Computed values

formula	space group	system	theory	avg. NN distance r_NN [angstrom]	height difference between the highest and lowest nuclei in the film [angstrom]	minimum interatomic distance [angstrom]
AuCuIn	I4/mmm	(001) surface, 13.6 Å film	r²SCAN	2.700	11.12	2.640